LDA gives CaMnSO2 in P4/mmm (at 6 GPa) a volumetric strain of -3.873 %.
PBEsol gives LaKO2 in P63/mmc (at 0.5 GPa) a volumetric strain of -0.707 %.